Computed values

At the DFT-r2SCAN level, an O atom (bonded to 1 In, 1 Ga and 1 Zn; 3.59 Å from the defect) at interstitial H (charge -1; as H on metal; nearest metals In at 1.7 Å, In at 3.0 Å, Ga at 3.2 Å, In at 3.3 Å and Zn at 3.6 Å) in InGaZnO4 in a low-density amorphous state at 4.75 g/cm³ (remark: such values missed their lab check; a learned potential made the glass; usually not the lowest form at this charge) shows a ¹⁷O quadrupolar coupling constant C_Q of -4.98 MHz and an asymmetry η_Q of the quadrupole coupling tensor of 0.82.